We ran ωB97M-V//ωB97X-D3(BJ) on the gas-phase dissociation SnMe2(OH)⁻ → SnMe2⁻ + OH (remark: not checked against measurements) and found that its 0 K dissociation energy is 3.97 eV. When gas-phase bond cleavage in CH₂FO⁻ yielding CH₂F + O⁻ (parent molecule: fluoromethoxy radical) is calculated with ωB97M-V//ωB97X-D3(BJ) (remark: not checked against measurements), the 0 K dissociation energy is 5.41 eV. We ran ωB97M-V//ωB97X-D3(BJ) on the gas-phase dissociation AuMe3(PMe3)⁺ → AuMe2(PMe3)⁺ + CH3 (remark: not checked against measurements) and found that its 0 K dissociation energy is 0.78 eV. We ran ωB97M-V//ωB97X-D3(BJ) on the gas-phase dissociation MoCpCl(CO)⁺ → MoCpCl⁺ + CO (remark: not checked against measurements; a ground state's spin is unsure) and found that its 0 K dissociation energy is 1.00 eV. When the gas-phase dissociation AsH2(tBu)⁺ → AsH(tBu) + H⁺ is calculated with ωB97M-V//ωB97X-D3(BJ) (remark: not checked against measurements), the 0 K dissociation energy is 8.04 eV. We ran ωB97M-V//ωB97X-D3(BJ) on the gas-phase dissociation RuH2(CO)2⁺ (rearranged) → RuH2(CO) + CO⁺ (remark: not checked against measurements) and found that its 0 K dissociation energy is 7.85 eV. We ran ωB97M-V//ωB97X-D3(BJ) on the reaction WCl₅(C₂H₄)⁺(g) → WCl₄(C₂H₄)(g) + Cl⁺(g) (remark: not checked against measurements; far from the other functionals; a ground state's spin is unsure) and found that its 0 K dissociation energy is 6.98 eV. We ran ωB97M-V//ωB97X-D3(BJ) on the reaction PHF⁺(g) → PH(g) + F⁺(g) (remark: not checked against measurements) and found that its 0 K dissociation energy is 12.97 eV. We ran ωB97M-V//ωB97X-D3(BJ) on the gas-phase reaction FeF₂(CO)⁻ → FeF(CO)⁻ + F (remark: not checked against measurements; spin-contaminated) and found that its 0 K dissociation energy is 5.24 eV. When gas-phase bond cleavage in ZrH₄⁻ yielding ZrH₃ + H⁻ is calculated with ωB97M-V//ωB97X-D3(BJ) (remark: not checked against measurements), the 0 K dissociation energy is 3.29 eV. We ran ωB97M-V//ωB97X-D3(BJ) on the gas-phase dissociation FeCp(SiH3)(CO)2⁺ → Fe(SiH3)(CO)2 + Cp⁺ (remark: not checked against measurements; the double hybrid and the other functionals disagree; a ground state's spin is unsure) and found that its 0 K dissociation energy is 5.09 eV. When the gas-phase dissociation PMe2⁻ → PMe + CH3⁻ is calculated with ωB97M-V//ωB97X-D3(BJ) (remark: not checked against measurements), the 0 K dissociation energy is 3.50 eV. When the gas-phase dissociation GaO(OH)⁺ → Ga(OH) + O⁺ is calculated with ωB97M-V//ωB97X-D3(BJ) (remark: not checked against measurements), the 0 K dissociation energy is 6.97 eV. When loss of NCO⁺ from gaseous ScCl₂(NCO)⁺ to leave neutral ScCl₂ is calculated with ωB97M-V//ωB97X-D3(BJ) (remark: not checked against measurements; unsure, as CCSD(T) disagrees), the 0 K dissociation energy is 6.18 eV. We ran ωB97M-V//ωB97X-D3(BJ) on the gas-phase dissociation TeH(tBu)⁺ → Te(tBu)⁺ + H (remark: not checked against measurements) and found that its 0 K dissociation energy is 2.70 eV. When the gas-phase dissociation Zn(iPr)2⁻ → Zn(iPr) + iPr⁻ is calculated with ωB97M-V//ωB97X-D3(BJ) (remark: not checked against measurements; the ion is at best metastable), the 0 K dissociation energy is 2.43 eV. We ran ωB97M-V//ωB97X-D3(BJ) on formation of the SiH₂⁻ product ion from gas-phase Si₂H₅⁻ by SiH₃ loss (remark: not checked against measurements) and found that its 0 K dissociation energy is 3.22 eV. When the gas-phase dissociation HfCl4(PMe3)⁻ → HfCl3(PMe3) + Cl⁻ is calculated with ωB97M-V//ωB97X-D3(BJ) (remark: not checked against measurements), the 0 K dissociation energy is 2.38 eV. When the gas-phase reaction IrH₃⁻ → IrH₂⁻ + H is calculated with ωB97M-V//ωB97X-D3(BJ) (remark: not checked against measurements; a ground state's spin is unsure), the 0 K dissociation energy is 3.33 eV. We ran ωB97M-V//ωB97X-D3(BJ) on gas-phase bond cleavage in HfHCl₃⁻ yielding HfCl₃ + H⁻ (remark: not checked against measurements) and found that its 0 K dissociation energy is 3.52 eV. We ran ωB97M-V//ωB97X-D3(BJ) on the gas-phase reaction GeH₂F₂⁻ → GeH₂F⁻ + F (remark: not checked against measurements) and found that its 0 K dissociation energy is 3.60 eV. We ran ωB97M-V//ωB97X-D3(BJ) on the dissociation of rearranged TaO₂H⁺ into Ta(O)H and O⁺ in the gas phase (remark: not checked against measurements; a ground state's spin is unsure) and found that its 0 K dissociation energy is 13.06 eV. We ran ωB97M-V//ωB97X-D3(BJ) on the gas-phase dissociation ZrCp(NMe2)2⁺ → Zr(NMe2)2⁺ + Cp (remark: not checked against measurements) and found that its 0 K dissociation energy is 4.72 eV. We ran ωB97M-V//ωB97X-D3(BJ) on the gas-phase dissociation AsO⁺ → As + O⁺ (remark: not checked against measurements) and found that its 0 K dissociation energy is 10.31 eV. We ran ωB97M-V//ωB97X-D3(BJ) on the gas-phase dissociation TaOF3⁻ → TaOF2⁻ + F (remark: not checked against measurements) and found that its 0 K dissociation energy is 5.65 eV. When the gas-phase dissociation Mg(OAc)2⁺ (rearranged) → Mg(OAc) + OAc⁺ (rearranged) is calculated with ωB97M-V//ωB97X-D3(BJ) (remark: not checked against measurements), the 0 K dissociation energy is 3.35 eV. When the gas-phase dissociation tmeda⁺ → CH2NMe2⁺ + CH2NMe2 (parent molecule: tetramethylethylenediamine) is calculated with ωB97M-V//ωB97X-D3(BJ) (remark: not checked against measurements), the 0 K dissociation energy is 1.29 eV. We ran ωB97M-V//ωB97X-D3(BJ) on OH⁻ loss from Fe(OH)₂⁻ to form Fe(OH) in the gas phase (remark: not checked against measurements; a ground state's spin is unsure) and found that its 0 K dissociation energy is 4.03 eV. We ran ωB97M-V//ωB97X-D3(BJ) on the gas-phase reaction GaI₂⁻ → GaI⁻ + I (remark: not checked against measurements) and found that its 0 K dissociation energy is 3.66 eV. We ran ωB97M-V//ωB97X-D3(BJ) on the gas-phase dissociation Ru(allyl)I(CO)2⁺ → Ru(allyl)(CO)2 + I⁺ (remark: not checked against measurements; includes a large, rough spin-orbit shift) and found that its 0 K dissociation energy is 4.52 eV. When the gas-phase dissociation SiH2(OtBu)⁻ → SiH(OtBu) + H⁻ is calculated with ωB97M-V//ωB97X-D3(BJ) (remark: not checked against measurements), the 0 K dissociation energy is 2.74 eV. We ran ωB97M-V//ωB97X-D3(BJ) on the gas-phase dissociation ReO2Cl2⁺ → ReO2Cl + Cl⁺ (remark: not checked against measurements) and found that its 0 K dissociation energy is 7.10 eV.